DFT results

1. orthorhombic La₃AlO₆ in Cmc2₁, #36: RPBE (remark: doubtful) mean electron mass 1.93 m_e
2. monoclinic Zr₂Se₃S₃ in Pm, #6: PBE0@PBE theoretical smallest direct gap 2.054 eV